gas-phase electron-impact dissociative ionization e + CF$_3$CF=CHF → F⁺ + CHFCFCF$_2$ + 2e, parent molecule: (Z)-1,2,3,3,3-pentafluoropropene / r²SCAN-D4//ωB97X-D3(BJ) / thermochemical threshold energy at 0 K 22.33 eV
gas-phase dissociative ionization e⁻ + ZrCp(OH) → ZrCp + OH⁺ + 2 e⁻ / CCSD(T)//ωB97X-D3(BJ) (remark: not checked against measurements; a ground state's spin is unsure) / thermochemical threshold energy at 0 K 18.73 eV
gas-phase dissociative electron attachment e⁻ + GeCl(OMe) → GeCl⁻ + OCH3 / r²SCAN-D4//ωB97X-D3(BJ) (remark: not checked against measurements) / thermochemical threshold energy at 0 K 2.37 eV
gas-phase dissociative electron attachment e⁻ + MeCN → CN + CH3⁻, parent molecule: acetonitrile / ωB97M-V//ωB97X-D3(BJ) (remark: not checked against measurements) / thermochemical threshold energy at 0 K 5.48 eV
gas-phase ion-pair formation e⁻ + TaCpCl4 → TaCpCl3⁺ + Cl⁻ + e⁻ / PBE0-D3(BJ)//ωB97X-D3(BJ) (remark: not checked against measurements) / thermochemical threshold energy at 0 K 6.13 eV
gas-phase dissociative ionization e⁻ + ZnH(NHtBu) → Zn(NHtBu) + H⁺ + 2 e⁻ / r²SCAN-D4//ωB97X-D3(BJ) (remark: not checked against measurements) / thermochemical threshold energy at 0 K 17.01 eV
the gas-phase dissociative electron attachment e⁻ + NiPr → (CH3)2CN + H⁻, parent molecule: isopropylnitrene / ωB97M-V//ωB97X-D3(BJ) (remark: not checked against measurements) / thermochemical threshold energy at 0 K 0.38 eV
the gas-phase dissociative electron attachment e⁻ + GeCl(NH2)3 → GeCl(NH2)2 + NH2⁻ / r²SCAN-D4//ωB97X-D3(BJ) (remark: not checked against measurements) / thermochemical threshold energy at 0 K 2.88 eV
gas-phase ion-pair formation e⁻ + Zr(MeCp)2(OMe) → Zr(MeCp)(OMe)⁺ + MeCp⁻ + e⁻ / B2GP-PLYP-D3(BJ)//ωB97X-D3(BJ) (remark: not checked against measurements) / thermochemical threshold energy at 0 K 8.52 eV
the gas-phase dissociative ionization e⁻ + InCl2(NC4H8) → InCl2⁺ + NC4H8 + 2 e⁻, ligand: pyrrolidino / B2GP-PLYP-D3(BJ)//ωB97X-D3(BJ) (remark: not checked against measurements) / thermochemical threshold energy at 0 K 10.51 eV
gas-phase EI fragmentation pathway Rh(PF$_3$)$_3$ + e⁻ → [Rh(PF$_3$)$_2$]⁺ + PF$_3$ + 2e⁻ / PBE0-D3(BJ)//ωB97X-D3(BJ) (remark: not checked against measurements) / thermochemical threshold energy at 0 K 8.93 eV
gas-phase dissociative electron attachment e⁻ + NHtBu → (CH3)2CNH + CH3⁻, parent molecule: tert-butylaminyl radical / ωB97M-V//ωB97X-D3(BJ) (remark: not checked against measurements) / thermochemical threshold energy at 0 K 0.54 eV
ReI$_3$ + I⁺ + 2e⁻ channel in the electron ionization of gas-phase ReI$_4$ / r²SCAN-D4//ωB97X-D3(BJ) (remark: not checked against measurements; includes a large, rough spin-orbit shift) / thermochemical threshold energy at 0 K 12.72 eV
gas-phase ion-pair dissociation e⁻ + AsOCl$_3$ → AsCl$_3$⁺ + O⁻ + e⁻ / CCSD(T)//ωB97X-D3(BJ) (remark: not checked against measurements) / thermochemical threshold energy at 0 K 12.10 eV
gas-phase ion-pair formation e⁻ + SiCpMe → SiCp⁺ + CH3⁻ + e⁻ / B2GP-PLYP-D3(BJ)//ωB97X-D3(BJ) (remark: not checked against measurements) / thermochemical threshold energy at 0 K 7.89 eV
gas-phase dissociative electron attachment e⁻ + AuCl(PMe3) → Au(PMe3)⁻ (as loosely held pieces) + Cl / r²SCAN-D4//ωB97X-D3(BJ) (remark: not checked against measurements) / thermochemical threshold energy at 0 K 3.64 eV
gas-phase ion-pair formation e⁻ + SiH2Me2 → SiH2Me⁺ + CH3⁻ + e⁻ / r²SCAN-D4//ωB97X-D3(BJ) (remark: not checked against measurements) / thermochemical threshold energy at 0 K 11.16 eV
gas-phase dissociative ionization e⁻ + BMe3(NH3) → BMe2(NH3) + CH3⁺ + 2 e⁻ / CCSD(T)//ωB97X-D3(BJ) (remark: not checked against measurements) / thermochemical threshold energy at 0 K 13.95 eV
electron-impact dissociative attachment of FeOBr$_2$ gas forming FeOBr and Br⁻ / CCSD(T)//ωB97X-D3(BJ) (remark: not checked against measurements; some of this molecule's thresholds have a large triples correction) / thermochemical threshold energy at 0 K -1.53 eV
electron-impact dissociative attachment of PH$_2$(SiH$_3$) gas forming PH(SiH$_3$) and H⁻ / PBE0-D3(BJ)//ωB97X-D3(BJ) (remark: not checked against measurements) / thermochemical threshold energy at 0 K 2.75 eV
electron-impact dissociative attachment of TaOF$_3$ gas forming TaF$_3$ and O⁻ / ωB97M-V//ωB97X-D3(BJ) (remark: not checked against measurements) / thermochemical threshold energy at 0 K 6.30 eV
the gas-phase ion-pair formation e⁻ + HfCl2(OiPr) → HfCl2⁻ + OiPr⁺ (rearranged) + e⁻ / PBE0-D3(BJ)//ωB97X-D3(BJ) (remark: not checked against measurements) / thermochemical threshold energy at 0 K 9.66 eV
gas-phase dissociative ionization e⁻ + Rh(NH2)(chd) → Rh(chd)⁺ + NH2 + 2 e⁻, chd: 1,3-cyclohexadiene / PBE0-D3(BJ)//ωB97X-D3(BJ) (remark: not checked against measurements) / thermochemical threshold energy at 0 K 9.27 eV
the gas-phase dissociative electron attachment e⁻ + Cu(NH2) → Cu⁻ + NH2 / r²SCAN-D4//ωB97X-D3(BJ) (remark: not checked against measurements) / thermochemical threshold energy at 0 K 1.33 eV